Within r2SCAN, RbRuOsO6 [Imma] is found to have a dNN(Os–O) of 1.87 Å, a dNN(Ru–O) of 1.89 Å and a dNN(Rb–O) of 3.11 Å.
tetragonal Fe2Ni9Ga [P4/mmm] was studied in r2SCAN, where its dNN(Fe–Ni) equals 2.47 Å, its closest Ni–Ni contact distance equals 2.47 Å and its dNN(Ni–Ga) equals 2.49 Å.